PBEsol ΔSCF on r2SCAN+rVV10 geometries run on (1̄11)-oriented monoclinic HfO₂ after surface hydroxylation (2.3 × 10¹⁴ terminal and 2.3 × 10¹⁴ bridging OH groups/cm²), C atom (bonded to O, and to Hf of the surface) of intact adsorbed CO, adsorbate coverage of 0.76 per nm² (remark: its lab check passed, but had no case like this; less sure, as electrons probably drifted into a level that the hole pulls down) finished: C 1s core-level binding energy (CLBE, from the surface's pre-adsorption vacuum level, aligned to one measured peak) = 293.38 eV
r2SCAN+rVV10 run on one Li atom on free-standing monolayer 1H-MoS2 with two neighbouring S vacancies in the upper face, at the transition state for passing through finished: z − z_mid, with z_mid the mid-plane of the sheet = 0.54 Å, Bader charge on the Li atom = 0.85 e, Hirshfeld atomic spin moment, Li = 0.02 Bohr magnetons, net spin moment = 1 Bohr magnetons, nearest-neighbour Li–S distance = 2.31 Å, nearest-neighbour Li–Mo distance = 2.52 Å
ωB97M-V//ωB97X-D3(BJ) run on process e⁻ + B(PH₃) → B⁻ + PH₃ (DEA, gas phase) (remark: not checked against measurements; a ground state's spin is unsure) finished: minimum energy thermochemically required for the reaction at 0 K = 0.06 eV
rev-vdW-DF2 run on Cu_5 on bare Si(100)-p(2×2) with tilted (buckled) dimers, minimum-energy configuration found, non-reacted with the surface (remark: the same calculation in r2SCAN+rVV10 missed its lab check; an atom lies within the surface; rests on an intact structure that is metastable against reacting with the surface) finished: E_detach (one atom to an isolated adatom) = 0.35 eV
B2GP-PLYP-D3(BJ)//ωB97X-D3(BJ) run on the gas-phase dissociation ZrF2(OH) → ZrF(OH) + F (remark: not checked against measurements; a ground state's spin is unsure) finished: BDE at 0 K = 6.95 eV
DFT-HSE06 run on carbon in Fd3̄m, substitutional S atom (remark: the host's gap may be too narrow) finished: (+2/+1) level relative to the valence band maximum = 2.54 eV, (+2/+1) level's depth below the conduction band minimum = 2.76 eV, (+1/0) level relative to the valence band maximum = 3.63 eV, donor ionization energy (+1/0) = 1.67 eV, acceptor ionization energy (0/-1) = 5.14 eV, (0/-1) level's depth below the conduction band minimum = 0.16 eV
DFT-r2SCAN run on amorphous InGaZnO4, O atom (bonded to 2 In and 2 Zn; 3.88 Å from the defect) at an O vacancy holding two H (charge +2; as one H on metal and a hydroxyl; the missing O was bonded to 1 Ga and 3 Zn; nearest metals Zn at 1.8 Å, Zn at 1.9 Å, Zn at 2.7 Å, Ga at 3.1 Å and In at 3.4 Å) (remark: such values missed their lab check; a learned potential made the glass) finished: ¹⁷O quadrupole coupling C_Q (eQV_zz/h) = -1.70 MHz, EFG asymmetry parameter η = 0.81
r2SCAN+rVV10 run on initially bare ZrO₂(1̄11) (monoclinic phase) + 0.8 HBr/nm² adsorbed, 1.33 nm^2 surface supercell finished: surface-modification-induced change in vacuum level relative to the electrostatic potential at the slab center = 0.18 eV
DFT-r2SCAN run on Σ3 (112)[11̄0] symmetric tilt CSL boundary in CsCl-type RuAl with Ru substituted by Co, Ru substitutional site, 1.3 Å off the boundary plane, 1 solute/0.87 nm² (remark: not checked against measurements; the host has moments that may be an artifact) finished: bulk-to-segregation-site energy difference for the solute, substitutional in bulk RuAl as reference (negative = exothermic segregation) = -0.13 eV
PBEsol on r2SCAN+rVV10 geometries run on slab of hexagonal wurtzite Ga₀.₆₇Sc₀.₃₃N(0001) in contact on both sides with the Mo-terminated surface of short-circuited MoN(0001) electrodes, 8 cation planes thick, ordered alloy with zigzag chains of the rarer cation, NiAs-type MoN strained to fit the film, single domain (remark: the same calculation in r2SCAN+rVV10 missed its lab check; an interface reacted; includes any change in the interface's bonding) finished: n-type SBH difference between polarization states (away from minus toward the electrode) = 0.00 eV
optB88-vdW on rev-vdW-DF2 geometries run on hydroxylated α-cristobalite SiO₂(101) with 4.9 OH/nm² as single silanols, ordered monolayer of the silanetriol C4H12O3Si (O-H* + R-Si(OH)3 → O-Si(OH)2R* + H2O, R = butyl) (remark: this kind of calculation missed its lab check; the silanes aren't cross-linked) finished: molecular surface concentration (2.45 or 4.9, whichever has the lower energy per molecule) = 2.45 molecules/nm²
r2SCAN ΔSCF run on In-Ga-Zn oxide (amorphous, 3:2:1 metal atomic ratio), metal atom (of those within 4 Å) whose 1s level changes most at interstitial H (charge +1) (remark: not checked against measurements; a learned potential made the glass; some sites include a lasting rearrangement of the glass) finished: In 3d binding energy shift scatter (1σ, 4 sites where the selected atom is In) = 0.27 eV
DFT-r2SCAN run on Ce-alloyed polar Pca2₁ HfO₂ with Ce on 12.5% of cation sites, (001) film, ε_xx = ε_yy = +2%, single SQS cell (Hf₂₈Ce₄O₆₄) (remark: not checked against measurements) finished: a-axis lattice constant = 5.395 Å, unit-cell dimension along the b axis = 5.187 Å, c = 5.064 Å
LC-ωPBE-D3(BJ)/SMD//B3LYP-D4 with no outer waters and a literature proton hydration energy run on aqueous half-reaction [Cu(C2O4)(H2O)4] + e⁻ ⇌ [Cu(C2O4)(H2O)]⁻ + 3 H2O, ligand, in any protonation state: oxalate (remark: the same calculation in ωB97M-V/SMD missed its lab check; the method's mean absolute error on like measurements is 0.44 V) finished: standard potential E° vs. SHE = 0.35 V
DFT-r2SCAN run on In at the (10-11)[1-210] symmetric tilt grain boundary in hcp Ru, one solute atom per 0.66 nm² (remark: not checked against measurements) finished: energy change on moving the solute from a substitutional site in bulk Ru to its most stable site on either fracture surface = -2.64 eV
LAK ΔSCF on r2SCAN geometries run on TiN(001)/amorphous ZrO₂/TiN(001) with an excess of 5.2 O atoms nm⁻², Zr atom (bonded to 6 O at 1.91 to 2.21 Å; 3.2 Å into the amorphous ZrO2 from the electrode's outer plane) in a stack (remark: atoms' shifts narrowly missed their lab check; one small model of the interface; a final state screened by an electron from the metal, up to 1 eV under the poorly screened one; the shift's zero is unsure by a few tenths of an eV) finished: Zr 3d BE shift (reference: mean peak position in amorphous ZrO₂, 3–5.5 Å from the metal) = -0.51 eV
RPBE//rev-vdW-DF2 run on elementary step SiH₂CH₃* → CH₃* + SiH₂* on CoSi(100) with mixed Co/Si termination finished: energy barrier for the surface reaction from the adsorbed initial state = 0.99 eV
ωB97M-V//ωB97X-D3(BJ) run on gaseous TaH3⁻, quartet, anion of: tantalum trihydride (remark: the doublet is spin-contaminated, so the true gap may differ much) finished: electronic energy of the doublet relative to the quartet = 0.42 eV
harmonic transition-state theory on r2SCAN+rVV10//rev-vdW-DF2 run on reaction COOH* → CO* + OH* on Si-terminated PtSi(011) (axes b < a < c) (remark: the same calculation in rev-vdW-DF2 missed its lab check on barriers) finished: log10 of the rate constant of the forward reaction in s⁻¹ at 200 °C = 5.7, log10 of the rate constant of the forward reaction in s⁻¹ at 300 °C = 6.9, log10 of the rate constant of the forward reaction in s⁻¹ at 400 °C = 7.7, common logarithm of the rate constant of the back reaction in s⁻¹ per site, at 300 °C and unit coverages = -2.7
DFT-PBEsol run on O diffusion along the Σ5 (001) twist grain boundary in fcc Rh (remark: the same calculation in r2SCAN missed its lab check) finished: ΔE_sub of O relative to the most stable O state there = 0.35 eV, interstitial oxygen energy relative to the most stable oxygen state there = 0.00 eV
r2SCAN+rVV10//rev-vdW-DF2 run on surface reaction Al(acac)Cl2(ads) → AlCl2(ads) + acac(ads) on IrAl(110) with Al/Ir termination, acac: acetylacetonate (remark: the same calculation in rev-vdW-DF2 missed its lab check) finished: energy barrier for the surface reaction from the adsorbed initial state = 1.04 eV, transition-state level on the energy profile, with the gas-phase reactant as zero = -1.11 eV
rev-vdW-DF2//r2SCAN+rVV10 run on OH-terminated amorphous Al₂O₃ (7.2 OH nm⁻²), reaction [C4H9O3P]H* + Mo(NtBu)2(NMe2)2 → [C4H9O3P]Mo(NtBu)2(NMe2)* + HNMe2 (Mo(NtBu)2(NMe2)2 = bis(tert-butylimido)bis(dimethylamido)molybdenum) at a full inhibitor layer of butylphosphonic acid (bound by BuPO3H2 + OH* → PC4H10O3* + H2O; 5.4 per nm²), simulation cell cross-section 1.11 nm² (remark: not checked against measurements; one patch of a glass that a learned potential made; the reference layer relaxed to a lower form; the slab has a lower form) finished: E_TS − E(separated reactants) = 0.47 eV
rev-vdW-DF2 run on dissociation of adsorbed C2 into 2 C adatoms on Hf/N-terminated HfN(100) (remark: not checked against measurements; the program warned about an electronic state) finished: reaction energy at infinite separation of the adsorbed species = 1.37 eV
HSE06 on r2SCAN geometries run on cadmium selenide in P6₃mc, I3 stacking fault, also called T2, on the (0001) plane (remark: not checked against measurements) finished: fault energy per unit area = 0.8 mJ/m²